First-principles data

Q: What does r²SCAN give for Bi migration by the vacancy mechanism in TiAl3 (I4/mmm) (on Al's site, paired with a vacancy of Al, rich limits set by the pure elements or spontaneous vacancies, ignoring other compounds) (remark: this method missed its lab check; an upper bound; diffusion in real samples may be far faster)?
A: The Q with thermal equilibrium vacancies (Ti-rich limit) is 2.58 eV and the Q with thermal equilibrium vacancies (Al-rich limit) is 3.16 eV.

Q: What does optB86b-vdW on r²SCAN geometries give for gold diffusing by the vacancy mechanism in RhSi (Pnma) (at a Si lattice site with a paired Si vacancy, cell axes ordered b < a < c, rich limits bounded by the pure elements or by spontaneously forming vacancies, no competing compounds included) (remark: the same calculation in r2SCAN missed its lab check; diffusion in real samples may be far faster)?
A: The Q with thermal equilibrium vacancies (Rh-rich limit) is 1.79 eV and the Q with thermal equilibrium vacancies (Si-rich limit) is 3.35 eV.

Q: What does r²SCAN give for rhenium diffusing by the vacancy mechanism in CMo (P6̄m2) (Mo sublattice, paired with V_Mo, rich limits at the elemental references or the onset of spontaneous vacancy formation, other compounds not considered) (remark: this method missed its lab check; a structure wasn't relaxed in its final electronic state; diffusion in real samples may be far faster)?
A: The Q with thermal equilibrium vacancies (Mo-rich limit) is 9.24 eV and the Q with thermal equilibrium vacancies (C-rich limit) is 8.81 eV.

Q: What does PBEsol on r²SCAN geometries give for scandium diffusing by the vacancy mechanism in SiTi (Pnma) (Ti-site substitution plus Ti vacancy, b < c < a cell convention, element-rich limits at the elemental phases or spontaneous vacancy onset, ignoring other compounds) (remark: the same calculation in r2SCAN missed its lab check; diffusion in real samples may be far faster)?
A: The Q with thermal equilibrium vacancies (Ti-rich limit) is 6.65 eV and the Q with thermal equilibrium vacancies (Si-rich limit) is 4.94 eV.